First-principles data

r2SCAN+rVV10 gives Ru/Cu(100) (single adatom, 1.5% biaxial compression) a d_min(adatom–Cu) at the lowest-energy adsorption site of 2.44 Å, a zad − z_top(clean) at the lowest-energy site of 1.67 Å, a net Bader charge at the lowest-energy adsorption site of -0.02 e and a size of the adatom's Hirshfeld spin moment at its lowest-energy binding site of 2.25 μ_B.